Simulation summary

When Hf(MeCp)2Me(OMe) adsorbed on bare Ru(0001) (coverage 0.63 per nm², reacted: split into HfC13H17O (on Ru) and CH3 (on Ru), 1 Hf-C bond opened) is calculated with vdW-DF2 (remark: the same calculation in r2SCAN+rVV10 missed its lab check; other products may be lower), the reactive adsorption energy E_ads vs. gas-phase adsorbate (more negative = stronger binding) is -1.06 eV.
When ZnEt2 adsorbed on bare Ti(0001) (coverage 0.84 per nm², reacted: split into ZnC2H5 (on Ti), C2H2 (on Ti) and 3 × H (on Ti), 1 Zn-C and 3 C-H bonds opened) is calculated with r2SCAN+rVV10 (remark: this method missed its lab check; the slab's magnetism is unchecked; the slab's magnetism is probably much exaggerated; other products may be lower), the reactive adsorption energy E_ads vs. gas-phase adsorbate (more negative = stronger binding) is -5.21 eV.
When F2 adsorbate on a dried a-SiO2 slab with strained, exposed Si and 1.4 free OH groups/nm² (coverage 0.69 per nm², reacted: split into 2 × F (on Si), 1 F-F bond opened) is calculated with r2SCAN+rVV10 (remark: this method missed its lab check; one small patch, and a learned potential made the glass; the surface is metastable, as it has a lower form; other products may be lower), the reactive adsorption energy E_ads vs. gas-phase adsorbate (more negative = stronger binding) is -6.23 eV.
We ran r2SCAN+rVV10 on HfCp2Me2 adsorbed on bare W(110) (coverage 0.88 per nm², reacted: split into HfC10H10 (on W) and 2 × CH3 (on W), 4 Hf-C bonds opened) (remark: this method missed its lab check; other products may be lower) and found that its reactive adsorption energy E_ads vs. gas-phase adsorbate (more negative = stronger binding) is -3.43 eV.
When acetylacetone (enol) adsorbed on bare monoclinic ZrO2(-111) (coverage 0.75 per nm², reacted: split into C5H7O2 (on Zr) and H (on O), 1 O-H bond opened) is calculated with r2SCAN+rVV10 (remark: other products may be lower), the reactive adsorption energy E_ads vs. gas-phase adsorbate (more negative = stronger binding) is -2.66 eV.
We ran r2SCAN+rVV10 on H2S on the (111) face of fluorinated bixbyite Y2O3 with 3.1 bridging F/nm² (coverage 0.52 per nm², reacted: split into SH (on Y) and H (on O), 1 S-H bond opened) (remark: not checked against measurements; other products may be lower) and found that its reactive adsorption energy E_ads vs. gas-phase adsorbate (more negative = stronger binding) is -1.90 eV.
We ran r2SCAN+rVV10 on hexafluoroacetylacetone (enol) adsorbed on amorphous HfO2 with 6.7 OH per nm² (coverage 0.84 per nm², reacted: split into C5HO2F6 (on Hf) and H (on O), 1 O-H bond opened) (remark: not checked against measurements; one small patch, and a learned potential made the glass; other products may be lower) and found that its reactive adsorption energy E_ads vs. gas-phase adsorbate (more negative = stronger binding) is -1.82 eV.
We ran HSE06-D3//r2SCAN+rVV10 on HCHO on mono-H-terminated Si(100)-(2×1), both dimer atoms carrying one H each (coverage 0.85 per nm², reacted: CH3O (with H from the surface, on Si)) (remark: not checked against measurements; other products may be lower) and found that its reactive adsorption energy E_ads vs. gas-phase adsorbate (more negative = stronger binding) is -2.07 eV.
We ran rev-vdW-DF2//r2SCAN+rVV10 on HCl on OH/H-terminated AlN(10-10), one OH per top Al and one H per top N (coverage 1.08 per nm², reacted: split into Cl (unbound) and H (on O), 1 Cl-H bond opened) (remark: not checked against measurements; the surface is metastable, as it has a lower form) and found that its reactive adsorption energy E_ads vs. gas-phase adsorbate (more negative = stronger binding) is -0.71 eV.
When H2O precursor or reactant on an unpassivated β-Si3N4(0001) surface (coverage 0.67 per nm², reacted: split into OH (on Si) and H (on N), 1 O-H bond opened) is calculated with ωB97M-V//r2SCAN+rVV10 (remark: not checked against measurements; the surface is metastable, as it has a lower form; other products may be lower), the reactive adsorption energy E_ads vs. gas-phase adsorbate (more negative = stronger binding) is -4.12 eV.
We ran vdW-DF2 on GaEt3 adsorbed on bare RuAl(110) (coverage 1.00 per nm², reacted: split into GaC2H5 (on Al and Ru) and 2 × C2H5 (on Ru), 2 Ga-C bonds opened) (remark: the same calculation in r2SCAN+rVV10 missed its lab check; other products may be lower) and found that its reactive adsorption energy E_ads vs. gas-phase adsorbate (more negative = stronger binding) is -1.71 eV.
We ran rev-vdW-DF2 on CO2 on NH-terminated TiN(111), with 1 ML NH in the next-layer N sites (coverage 1.08 per nm², reacted: CHNO2 (with NH from the surface, on Ti)) (remark: not checked against measurements; an idealized termination; other products may be lower) and found that its reactive adsorption energy E_ads vs. gas-phase adsorbate (more negative = stronger binding) is -0.36 eV.
We ran r2SCAN+rVV10 on acetic acid adsorbed on bare wurtzite ZnO(10-10) (coverage 0.75 per nm², reacted: split into C2H3O2 (on Zn) and H (on O), 1 O-H bond opened) (remark: not checked against measurements) and found that its reactive adsorption energy E_ads vs. gas-phase adsorbate (more negative = stronger binding) is -2.39 eV.
We ran RPBE-D3//r2SCAN+rVV10 on CO2 on am-Al2O3 with a surface OH concentration of 7.2×10¹⁴ cm⁻² (coverage 0.90 per nm², reacted: CHO3 (with OH from the surface, on Al)) (remark: not checked against measurements; one small patch, and a learned potential made the glass; the surface is metastable, as it has a lower form; other products may be lower) and found that its reactive adsorption energy E_ads vs. gas-phase adsorbate (more negative = stronger binding) is -0.40 eV.
When Sn(NMe2)4 adsorbed on bare Cu(111) (coverage 0.67 per nm², reacted: split into SnC6H18N3 (on Cu) and C2H6N (on Cu), 1 Sn-N bond opened) is calculated with r2SCAN+rVV10 (remark: this method missed its lab check; other products may be lower), the reactive adsorption energy E_ads vs. gas-phase adsorbate (more negative = stronger binding) is -3.11 eV.
When SF6 adsorbed on bare GaN(10-10) (coverage 1.01 per nm², reacted: split into SF3 (on N), F (on N) and 2 × F (on Ga), 3 S-F bonds opened) is calculated with RPBE-D3//r2SCAN+rVV10 (remark: not checked against measurements; other products may be lower), the reactive adsorption energy E_ads vs. gas-phase adsorbate (more negative = stronger binding) is -2.70 eV.
We ran vdW-DF2 on NO adsorbed on bare NiSi(010), in the setting Pnma, whose b is the shortest axis (coverage 0.89 per nm², reacted: split into N (on Ni and Si) and O (on Si), 1 N-O bond opened) (remark: not checked against measurements; the thin slab distorts; the surface is metastable, as it has a lower form; other products may be lower) and found that its reactive adsorption energy E_ads vs. gas-phase adsorbate (more negative = stronger binding) is -5.41 eV.
We ran r2SCAN+rVV10 on acetic acid adsorbed on bare CoSi2(111), ending in a Si-Co-Si trilayer (coverage 0.91 per nm², reacted: split into C2H3O (on Co and Si) and OH (on Si), 1 C-O bond opened) (remark: not checked against measurements; other products may be lower) and found that its reactive adsorption energy E_ads vs. gas-phase adsorbate (more negative = stronger binding) is -1.93 eV.
When OH adsorbed on H-terminated 4H-SiC(0001), with one H on each top Si atom (coverage 1.02 per nm², reacted: OH2 (with H from the surface, unbound)) is calculated with RPBE-D3//r2SCAN+rVV10 (remark: not checked against measurements; other products may be lower), the reactive adsorption energy E_ads vs. gas-phase adsorbate (more negative = stronger binding) is -1.49 eV.
We ran vdW-DF2 on SiH2(NHtBu)2 adsorbed on bare Ir(111) (coverage 0.63 per nm², reacted: split into SiC8H20N2 (on Ir) and 2 × H (on Ir), 2 Si-H bonds opened) (remark: the same calculation in r2SCAN+rVV10 missed its lab check; other products may be lower) and found that its reactive adsorption energy E_ads vs. gas-phase adsorbate (more negative = stronger binding) is -2.45 eV.
We ran r2SCAN+rVV10 on adsorbed SiH3(NiPr2) on a hydroxylated rutile SnO2(110) slab with 4.7 terminal OH and 4.7 bridging OH per square nanometre (coverage 0.78 per nm², reacted: split into SiC6H16N (on O) and H (on O), 1 Si-H bond opened) (remark: not checked against measurements; electrons probably enter the slab's conduction band, so it's sensitive to the cell and method; depends on the slab's thickness; other products may be lower) and found that its reactive adsorption energy E_ads vs. gas-phase adsorbate (more negative = stronger binding) is -1.03 eV.
We ran HSE06-D3//r2SCAN+rVV10 on ZrCp(NMe2)3 adsorbed on bare rutile TiO2(110) (coverage 0.87 per nm², reacted: split into ZrC9H17N2 (on O and Ti) and C2H6N (on Ti), 1 Zr-N bond opened) (remark: not checked against measurements; depends on the slab's thickness; other products may be lower) and found that its reactive adsorption energy E_ads vs. gas-phase adsorbate (more negative = stronger binding) is -4.65 eV.
When atomic O adsorbed on Ge(100)-(2×1), with one H on each dimer atom (coverage 0.78 per nm², reacted: OH (with H from the surface, on Ge)) is calculated with HSE06-D3//r2SCAN+rVV10 (remark: not checked against measurements; other products may be lower), the reactive adsorption energy E_ads vs. gas-phase adsorbate (more negative = stronger binding) is -5.22 eV.
We ran ωB97M-V//r2SCAN+rVV10 on SiH3(NiPr2) precursor or reactant on an unpassivated β-Ga2O3(010) surface (coverage 0.73 per nm², reacted: split into SiC6H16N (on Ga and O) and H (on Ga), 1 Si-H bond opened) (remark: not checked against measurements; the surface is metastable, as it has a lower form; other products may be lower) and found that its reactive adsorption energy E_ads vs. gas-phase adsorbate (more negative = stronger binding) is -3.67 eV.
When adsorbed SiI4 on the clean (001) surface of C54-TiSi2 (coverage 0.64 per nm², reacted: split into Si (on Si and Ti) and 4 × I (on Ti), 4 I-Si bonds opened) is calculated with r2SCAN+rVV10 (remark: not checked against measurements; the thin slab distorts; the surface is metastable, as it has a lower form; other products may be lower), the reactive adsorption energy E_ads vs. gas-phase adsorbate (more negative = stronger binding) is -6.47 eV.
We ran vdW-DF2 on HCl adsorbed on bare RuO2(110) (coverage 0.85 per nm², reacted: split into Cl (on Ru) and H (on O), 1 Cl-H bond opened) (remark: the same calculation in r2SCAN+rVV10 missed its lab check) and found that its reactive adsorption energy E_ads vs. gas-phase adsorbate (more negative = stronger binding) is -1.82 eV.
We ran r2SCAN+rVV10 on ZnMe2 adsorbed on bare NiAl(110) (coverage 1.08 per nm², reacted: split into ZnCH3 (on Al and Ni) and CH3 (on Al and Ni), 1 Zn-C bond opened) (remark: this method missed its lab check; other products may be lower) and found that its reactive adsorption energy E_ads vs. gas-phase adsorbate (more negative = stronger binding) is -1.47 eV.
We ran vdW-DF2 on HfBr4 on clean Ta-terminated θ-TaN(0001) (coverage 1.12 per nm², reacted: split into HfBr2 (on Ta) and 2 × Br (on Ta), 2 Br-Hf bonds opened) (remark: the same calculation in r2SCAN+rVV10 missed its lab check; the surface is metastable, as it has a lower form; other products may be lower) and found that its reactive adsorption energy E_ads vs. gas-phase adsorbate (more negative = stronger binding) is -2.95 eV.
We ran vdW-DF2 on HCl on clean Ni(111) (coverage 1.20 per nm², reacted: split into Cl (on Ni) and H (on Ni), 1 Cl-H bond opened) (remark: the same calculation in r2SCAN+rVV10 missed its lab check; other products may be lower) and found that its reactive adsorption energy E_ads vs. gas-phase adsorbate (more negative = stronger binding) is -1.35 eV.
When COS on clean Rh(111) (coverage 1.01 per nm², reacted: split into CO (on Rh) and S (on Rh), 1 S-C bond opened) is calculated with r2SCAN+rVV10 (remark: this method missed its lab check; other products may be lower), the reactive adsorption energy E_ads vs. gas-phase adsorbate (more negative = stronger binding) is -4.20 eV.
We ran HSE06-D3//r2SCAN+rVV10 on RuO4/H/Si0.5Ge0.5(100)-(2×1) with 1 ML H, i.e. one H per surface dimer atom (coverage 0.82 per nm², reacted: split into RuO3 (on Ge and Si) and O (on Si), 1 Ru-O bond opened) (remark: not checked against measurements; one random arrangement of the alloy; other products may be lower) and found that its reactive adsorption energy E_ads vs. gas-phase adsorbate (more negative = stronger binding) is -5.46 eV.